We ran transition-state theory on HSE06-D3(BJ)//r2SCAN+rVV10 on the reaction [C5H7O2]* + HfCl4 → Cl* + [C5H7O2]HfCl3* at a full inhibitor layer of acetylacetone (enol) (bound by Hacac + OH* → C5H7O2* + H2O; 3.3 per nm²) on a-HfO$_{2}$ with an OH site density of 6.7 sites/nm² (surface cell area 1.19 nm², p = 10 Pa) (remark: not checked against measurements; from a constrained structure, not a true saddle; one patch of a glass that a learned potential made; the top may be a constrained point on the way into the layer; with estimated vibrations) and found that its log₁₀ of the forward reaction rate per surface site (s⁻¹) at 250 °C, back reaction ignored is 4.1.